Calculations on IrPt (space group R-3m) with DFT-PBEsol yield a volume of 14.5 Å3/atom.